harmonic transition-state theory on RPBE//rev-vdW-DF2 predicts that the reaction CH3CH(CH3)O* → CH3CHCH3* + O* on Si/Ti-terminated C54-TiSi2(131) (axes a < b < c) has a log10 of the forward rate constant in s⁻¹ at 200 °C of -0.2, a log10 of the forward rate constant in s⁻¹ at 300 °C of 2.1, a log10 of the forward rate constant in s⁻¹ at 400 °C of 3.7 and a log10 of the reverse reaction rate per site in s⁻¹ at unit coverages and 300 °C of -1.9.
harmonic transition-state theory on optB88-vdW//rev-vdW-DF2 predicts that the surface reaction Si(CH$_3$)$_3$_ads → Si(CH$_3$)$_2$_ads + CH$_3$_ads over Pt(111) (remark: the same calculation in rev-vdW-DF2 missed its lab check on barriers) has a log10 of the forward rate constant in s⁻¹ at 200 °C of 7.1, a log10 of the forward rate constant in s⁻¹ at 300 °C of 8.1, a log10 of the forward rate constant in s⁻¹ at 400 °C of 8.7 and a log10 of the reverse reaction rate per site in s⁻¹ at unit coverages and 300 °C of 2.9.
harmonic transition-state theory on RPBE//rev-vdW-DF2 gives the N$_2$H$_4$* → NH$_2$NH* + H* step on an Rh(111) slab with 2.5 Me-amd per nm² already adsorbed (1.57 nm² cell, Me-amd: N,N'-dimethylacetamidinate) a log10 of the forward rate constant in s⁻¹ at 200 °C of 4.5, a log10 of the forward rate constant in s⁻¹ at 300 °C of 5.9, a log10 of the forward rate constant in s⁻¹ at 400 °C of 6.9 and a log10 of the reverse reaction rate per site in s⁻¹ at unit coverages and 300 °C of 4.7.
harmonic transition-state theory on optB88-vdW//rev-vdW-DF2 gives the reaction Mo(PF3)6* → Mo(PF3)5* + PF3* on Mo(110) precovered with 4.6 N per nm² (1.75 nm² cell) (remark: the same calculation in rev-vdW-DF2 missed its lab check on clean surfaces' barriers; the layer rearranges into a higher form than its reference, and a lower one may exist; the search may have missed a lower arrangement of the layer; only an estimate, as no saddle converged) a log10 of the forward rate constant in s⁻¹ at 200 °C of -8.2, a log10 of the forward rate constant in s⁻¹ at 300 °C of -4.6, a log10 of the forward rate constant in s⁻¹ at 400 °C of -2.0 and a common logarithm of the reaction probability per surface collision from the gas phase at 300 °C, layer blocking not included of -15.7.
harmonic transition-state theory on r2SCAN+rVV10//rev-vdW-DF2 gives RuCl4(ads) → RuCl3(ads) + Cl(ads) over Si-precovered (14.4 per nm²) Ru/Si-terminated RuSi(110) of the CsCl type (0.97 nm² cell) (remark: the same calculation in rev-vdW-DF2 missed its lab check on clean surfaces' barriers; no saddle was found on the path; may be bound too weakly, as this method favours another spin; further bonds break past the saddle) a log10 of the forward rate constant in s⁻¹ at 200 °C of -16.0, a log10 of the forward rate constant in s⁻¹ at 300 °C of -10.6, a log10 of the forward rate constant in s⁻¹ at 400 °C of -6.8 and a log₁₀ of the surface reaction probability per collision from the gas phase at 300 °C of 0.0.
harmonic transition-state theory on RPBE//rev-vdW-DF2 predicts that the reaction Co(Me-amd)* + H* → Co* + HMe-amd* on Co/Si-terminated CoSi2(110) (HMe-amd: N,N'-dimethylacetamidine, Me-amd: N,N'-dimethylacetamidinate) has a 200 °C forward rate constant per site at unit coverages, log10(k/s⁻¹) of 2.1, a 300 °C forward rate constant per site at unit coverages, log10(k/s⁻¹) of 4.1, a 400 °C forward rate constant per site at unit coverages, log10(k/s⁻¹) of 5.4 and a log10 of the reverse reaction rate per site in s⁻¹ at unit coverages and 300 °C of 3.8.
harmonic transition-state theory on rev-vdW-DF2 gives the dissociation of adsorbed O$_2$ into 2 O adatoms on Ir(111) at a Cp coverage of 1.2 nm⁻² (in-plane cell area 1.61 nm²) (remark: this method missed its lab check on clean surfaces' barriers) a log10 of the forward rate constant in s⁻¹ at 200 °C of 12.1, a log10 of the forward rate constant in s⁻¹ at 300 °C of 12.3, a log10 of the forward rate constant in s⁻¹ at 400 °C of 12.4 and a log10 of the reverse reaction rate per site in s⁻¹ at unit coverages and 300 °C of -7.4.
harmonic transition-state theory on r2SCAN+rVV10//rev-vdW-DF2 predicts that the splitting of surface-bound CH$_3$OH into surface-bound CH$_2$OH and H on the ruthenium (10$\bar{1}$5) surface already carrying 1.8 cyclopentadienyl ligands per square nanometer (in-plane cell area 1.69 nm²) (remark: the same calculation in rev-vdW-DF2 missed its lab check on clean surfaces' barriers; the barrier may be too high, as the path starts above the reactants' lowest state) has a log10 of the forward rate constant in s⁻¹ at 200 °C of 6.9, a log10 of the forward rate constant in s⁻¹ at 300 °C of 7.7, a log10 of the forward rate constant in s⁻¹ at 400 °C of 8.3 and a log10 of the reverse reaction rate per site in s⁻¹ at unit coverages and 300 °C of 3.1.
harmonic transition-state theory on optB88-vdW//rev-vdW-DF2 gives the reaction Al(CH3)2Cl2* → Al(CH3)Cl2* + CH3* on Al/Ru-terminated RuAl(110) (remark: the same calculation in rev-vdW-DF2 missed its lab check on barriers; a bond is so stretched that an adsorbate may be little more than its pieces; further bonds break past the saddle) a log10 of the forward rate constant in s⁻¹ at 200 °C of 11.8, a log10 of the forward rate constant in s⁻¹ at 300 °C of 11.9 and a log10 of the forward rate constant in s⁻¹ at 400 °C of 12.0.
harmonic transition-state theory on optB88-vdW//rev-vdW-DF2 gives Si$_2$H$_6$* + Br* → SiH$_3$SiH$_2$* + HBr* on Mo/Si-terminated tetragonal MoSi$_2$(110) (remark: the same calculation in rev-vdW-DF2 missed its lab check on barriers; an adsorbate has partly split) a 200 °C forward rate constant per site at unit coverages, log10(k/s⁻¹) of 1.0, a 300 °C forward rate constant per site at unit coverages, log10(k/s⁻¹) of 3.1, a 400 °C forward rate constant per site at unit coverages, log10(k/s⁻¹) of 4.6 and a log10 of the reverse reaction rate per site in s⁻¹ at unit coverages and 300 °C of 11.8.
harmonic transition-state theory on RPBE//rev-vdW-DF2 predicts that the splitting of surface-bound SiI$_3$OCH$_3$ into surface-bound CH$_3$O and SiI$_3$ on the Si-terminated (210) face of HfSi (b shortest, a longest) (remark: an adsorbate has partly split; the path may rise further; it probably has a faster way to split; only an estimate, as no saddle converged) has a log10 of the forward rate constant in s⁻¹ at 200 °C of 7.9, a log10 of the forward rate constant in s⁻¹ at 300 °C of 8.6, a log10 of the forward rate constant in s⁻¹ at 400 °C of 9.1 and a log10 of the reverse reaction rate per site in s⁻¹ at unit coverages and 300 °C of 3.2.
harmonic transition-state theory on optB88-vdW//rev-vdW-DF2 gives the reaction SiI3N(CH3)2* → SiI2N(CH3)2* + I* on Si/Ti-terminated Ti5Si3(0001) (remark: the same calculation in rev-vdW-DF2 missed its lab check on barriers; the program warned about an electronic state; it probably has a faster way to split; the saddle is mainly another motion than the bond's breaking) a log10 of the forward rate constant in s⁻¹ at 200 °C of 11.8, a log10 of the forward rate constant in s⁻¹ at 300 °C of 11.9, a log10 of the forward rate constant in s⁻¹ at 400 °C of 11.9, a log10 of the reverse reaction rate per site in s⁻¹ at unit coverages and 300 °C of -21.3 and a log₁₀ of the surface reaction probability per collision from the gas phase at 300 °C of 0.0.
harmonic transition-state theory on optB88-vdW//rev-vdW-DF2 gives *SiH$_2$OH → *SiH$_2$ + *OH on the Si-terminated (110) facet of Mo$_5$Si$_3$ (remark: the same calculation in rev-vdW-DF2 missed its lab check on barriers) a log10 of the forward rate constant in s⁻¹ at 200 °C of 4.0, a log10 of the forward rate constant in s⁻¹ at 300 °C of 5.5, a log10 of the forward rate constant in s⁻¹ at 400 °C of 6.6 and a log10 of the reverse reaction rate per site in s⁻¹ at unit coverages and 300 °C of 8.4.
harmonic transition-state theory on RPBE//rev-vdW-DF2 predicts that the reaction Al(CH3)2Cl* → Al(CH3)2* + Cl* on Al-terminated Ni2Al3(10-11) has a log10 of the forward rate constant in s⁻¹ at 200 °C of 10.1, a log10 of the forward rate constant in s⁻¹ at 300 °C of 10.6, a log10 of the forward rate constant in s⁻¹ at 400 °C of 10.9, a log10 of the reverse reaction rate per site in s⁻¹ at unit coverages and 300 °C of 8.9 and a log₁₀ of the surface reaction probability per collision from the gas phase at 300 °C of -0.2.
harmonic transition-state theory on rev-vdW-DF2 predicts that the reaction Rh(CH2CHCH)* → Rh* + CH2CHCH* on Al/Rh-terminated RhAl(110) precovered with 11.9 Al per nm² (in-plane cell area 1.01 nm²) (remark: this method missed its lab check on clean surfaces' barriers; the saddle has no imaginary mode on a rigid slab; the surface itself rearranges) has a log10 of the forward rate constant in s⁻¹ at 200 °C of 7.9, a log10 of the forward rate constant in s⁻¹ at 300 °C of 8.8, a log10 of the forward rate constant in s⁻¹ at 400 °C of 9.5 and a log10 of the reverse reaction rate per site in s⁻¹ at unit coverages and 300 °C of 4.4.
harmonic transition-state theory on RPBE//rev-vdW-DF2 gives the dissociation of adsorbed Si$_2$Cl$_6$ into adsorbed SiCl$_2$SiCl$_3$ and Cl on the Br-covered, Si-terminated Mo$_3$Si(110) surface (5.9 Br nm⁻²) (in-plane cell area 1.35 nm²) (remark: DFT didn't follow the whole path; may be too fast, as any rise to the separated fragments isn't counted; the reactant is unbound in this method, so this means little) a log10 of the forward rate constant in s⁻¹ at 200 °C of -11.9, a log10 of the forward rate constant in s⁻¹ at 300 °C of -7.7 and a log10 of the forward rate constant in s⁻¹ at 400 °C of -4.8.
harmonic transition-state theory on rev-vdW-DF2 gives SiCl$_4$* → SiCl$_3$* + Cl* on O-precovered, Si-terminated tetragonal WSi$_2$(112) (2.4 O/nm²) (in-plane cell area 1.24 nm²) (remark: this method missed its lab check on clean surfaces' barriers; the layer rearranges into a lower form than its reference; the layer has a lower arrangement that the search missed; counts from the reactant's rearranged layer; the top may be too high, as its layer is in a higher form than the reactant's) a log10 of the forward rate constant in s⁻¹ at 200 °C of 3.4, a log10 of the forward rate constant in s⁻¹ at 300 °C of 5.0 and a log10 of the forward rate constant in s⁻¹ at 400 °C of 6.1.
harmonic transition-state theory on RPBE//rev-vdW-DF2 gives Ta(CH$_3$O)$_4$* dissociation to Ta(CH$_3$O)$_3$* and CH$_3$O* on the Al-terminated Al$_3$Ta(110) surface at a precoverage of 10.8 O nm⁻² (in-plane cell area 1.4 nm²) (remark: the surface itself rearranges; the layer rearranges into a lower form than its reference; the layer has a lower arrangement that the search missed; the barrier may be too high, as the path starts above the reactants' lowest state; the saddle has no imaginary mode on a rigid slab; counts from the reactant's rearranged layer; the barrier may be too low, as DFT didn't follow the whole path) a log10 of the forward rate constant in s⁻¹ at 200 °C of 4.1, a log10 of the forward rate constant in s⁻¹ at 300 °C of 5.7 and a log10 of the forward rate constant in s⁻¹ at 400 °C of 6.9.
harmonic transition-state theory on RPBE//rev-vdW-DF2 gives the reaction Al(CH3CH(CH2)CH3)2(MeCp)* → Al(CH3CH(CH2)CH3)2* + (MeCp)* on Al-terminated D023-ZrAl3(110) (remark: the reactant is unbound in this method, so this means little) a log10 of the forward rate constant in s⁻¹ at 200 °C of 13.0, a log10 of the forward rate constant in s⁻¹ at 300 °C of 13.1 and a log10 of the forward rate constant in s⁻¹ at 400 °C of 13.1.
harmonic transition-state theory on r2SCAN+rVV10//rev-vdW-DF2 predicts that the reaction Al(N(CH3)2)2(hfac)* → Al(N(CH3)2)(hfac)* + N(CH3)2* on Al/Cu-terminated η2-CuAl(001) (axes b < c < a) (hfac: hexafluoroacetylacetonate) (remark: the same calculation in rev-vdW-DF2 missed its lab check on barriers) has a log10 of the forward rate constant in s⁻¹ at 200 °C of 4.7, a log10 of the forward rate constant in s⁻¹ at 300 °C of 6.1, a log10 of the forward rate constant in s⁻¹ at 400 °C of 7.1, a log10 of the reverse reaction rate per site in s⁻¹ at unit coverages and 300 °C of 4.8 and a log₁₀ of the surface reaction probability per collision from the gas phase at 300 °C of 0.0.
harmonic transition-state theory on optB88-vdW//rev-vdW-DF2 predicts that splitting of chemisorbed CH$_3$CH(CH$_3$)NCHCH$_3$ into adsorbed CH$_3$CH(CH$_3$)NCCH$_3$ and a hydrogen adatom on Al-terminated NiAl(100) (remark: the same calculation in rev-vdW-DF2 missed its lab check on barriers) has a log10 of the forward rate constant in s⁻¹ at 200 °C of 9.3, a log10 of the forward rate constant in s⁻¹ at 300 °C of 10.0, a log10 of the forward rate constant in s⁻¹ at 400 °C of 10.5, a log10 of the reverse reaction rate per site in s⁻¹ at unit coverages and 300 °C of 6.9 and a log₁₀ of the surface reaction probability per collision from the gas phase at 300 °C of 0.0.
harmonic transition-state theory on rev-vdW-DF2 gives CH$_3$C(CH)(CH$_3$)NH$_2$* + O* -> CH$_3$C(C)(CH$_3$)NH$_2$* + OH* on W (110) (remark: this method missed its lab check on barriers) a 200 °C forward rate constant per site at unit coverages, log10(k/s⁻¹) of -0.1, a 300 °C forward rate constant per site at unit coverages, log10(k/s⁻¹) of 2.3, a 400 °C forward rate constant per site at unit coverages, log10(k/s⁻¹) of 3.9 and a log10 of the reverse reaction rate per site in s⁻¹ at unit coverages and 300 °C of 7.2.
harmonic transition-state theory on rev-vdW-DF2 predicts that the dissociation of adsorbed SiH$_2$I$_2$ into adsorbed SiHI$_2$ and H on the I-covered, Si-terminated TaSi$_2$(10$\bar{1}$2) surface (6.5 I nm⁻²) (in-plane cell area 1.53 nm²) (remark: this method missed its lab check on clean surfaces' barriers; the surface itself rearranges; an adsorbed state may be short-lived; it may split as it lands; the barrier may be far too high, as the path may not begin at the reactant's lowest pose; the search may have missed a lower arrangement of the layer; a lower path, on which other bonds change too, may exist) has a log10 of the forward rate constant in s⁻¹ at 200 °C of -10.9, a log10 of the forward rate constant in s⁻¹ at 300 °C of -6.8 and a log10 of the forward rate constant in s⁻¹ at 400 °C of -3.9.
harmonic transition-state theory on r2SCAN+rVV10//rev-vdW-DF2 gives the reaction Co(Me-amd)2* → Co(CH3NC(CH3)NCH2)(Me-amd)* + H* on Co/Si-terminated CoSi(100) precovered with 3.8 I per nm² (1.56 nm² cell, Me-amd: N,N'-dimethylacetamidinate) (remark: the same calculation in rev-vdW-DF2 missed its lab check on clean surfaces' barriers; the energy of spin polarization is rev-vdW-DF2's; the barrier may be far too high, as the path may not begin at the reactant's lowest pose; the search may have missed a lower arrangement of the layer; the slab's lower magnetic state isn't used; may be too fast, as any rise to the separated fragments isn't counted; may be bound too weakly, as this method favours another spin) a log10 of the forward rate constant in s⁻¹ at 200 °C of -3.0, a log10 of the forward rate constant in s⁻¹ at 300 °C of -0.1 and a log10 of the forward rate constant in s⁻¹ at 400 °C of 2.0.
harmonic transition-state theory on rev-vdW-DF2 gives the surface step Co(Me-amd)* + O* → Co* + CH$_3$NC(CH$_3$)(O)NCH$_3$* on the Co(0001) surface (Me-amd: N,N'-dimethylacetamidinate) (remark: this method missed its lab check on barriers) a 200 °C forward rate constant per site at unit coverages, log10(k/s⁻¹) of -5.3, a 300 °C forward rate constant per site at unit coverages, log10(k/s⁻¹) of -2.2, a 400 °C forward rate constant per site at unit coverages, log10(k/s⁻¹) of 0.0 and a log10 of the reverse reaction rate per site in s⁻¹ at unit coverages and 300 °C of 9.9.
harmonic transition-state theory on rev-vdW-DF2 gives CH$_2$CNHCH(ads) → CH$_2$CNHC(ads) + H(ads) on the Ni(111) surface (remark: this method missed its lab check on barriers) a log10 of the forward rate constant in s⁻¹ at 200 °C of 6.1, a log10 of the forward rate constant in s⁻¹ at 300 °C of 7.4, a log10 of the forward rate constant in s⁻¹ at 400 °C of 8.3 and a log10 of the reverse reaction rate per site in s⁻¹ at unit coverages and 300 °C of 7.5.
harmonic transition-state theory on rev-vdW-DF2 gives the surface dissociation step CH$_3$CCH* + * → CH$_3$CC* + H* on Hf/N-terminated HfN(100) (remark: this method missed its lab check on barriers) a log10 of the forward rate constant in s⁻¹ at 200 °C of 5.2, a log10 of the forward rate constant in s⁻¹ at 300 °C of 6.7, a log10 of the forward rate constant in s⁻¹ at 400 °C of 7.8, a log10 of the reverse reaction rate per site in s⁻¹ at unit coverages and 300 °C of 5.6 and a log₁₀ of the surface reaction probability per collision from the gas phase at 300 °C of 0.0.
harmonic transition-state theory on optB88-vdW//rev-vdW-DF2 predicts that the reaction AlH(N(CH3)2)* → Al(N(CH3)2)* + H* on Al/Cu-terminated θ-CuAl2(101) (remark: the same calculation in rev-vdW-DF2 missed its lab check on barriers) has a log10 of the forward rate constant in s⁻¹ at 200 °C of 5.4, a log10 of the forward rate constant in s⁻¹ at 300 °C of 6.7, a log10 of the forward rate constant in s⁻¹ at 400 °C of 7.7 and a log10 of the reverse reaction rate per site in s⁻¹ at unit coverages and 300 °C of 7.2.
harmonic transition-state theory on RPBE//rev-vdW-DF2 gives the reaction AlH3(N(CH3)3)* → AlH2(N(CH3)3)* + H* on Al/Ir-terminated IrAl(110) precovered with 2.9 CH2CHCH2 per nm² (in-plane cell area 1.02 nm²) (remark: a bond is so stretched that an adsorbate may be little more than its pieces; only an estimate, as no saddle converged; may be too fast, as any rise to the separated fragments isn't counted) a log10 of the forward rate constant in s⁻¹ at 200 °C of 8.8, a log10 of the forward rate constant in s⁻¹ at 300 °C of 9.5 and a log10 of the forward rate constant in s⁻¹ at 400 °C of 10.1.
harmonic transition-state theory on RPBE//rev-vdW-DF2 predicts that SiH$_3$N(CH$_3$)$_2$* → SiH$_2$N(CH$_3$)$_2$* + H* on the Si-terminated NbSi$_2$(10$\bar{1}$2) surface with 3.9 N(CH$_3$)$_2$/nm² preadsorbed (in-plane cell area 1.53 nm²) (remark: an adsorbed state may be short-lived; the layer rearranges into a higher form than its reference, and a lower one may exist; getting through the layer probably has a higher barrier; no saddle, as the path falls straight to the products; may be too fast, as any rise to the separated fragments isn't counted; the reactant is unbound in this method, so this means little) has a log10 of the forward rate constant in s⁻¹ at 200 °C of -0.2, a log10 of the forward rate constant in s⁻¹ at 300 °C of 1.5 and a log10 of the forward rate constant in s⁻¹ at 400 °C of 2.7.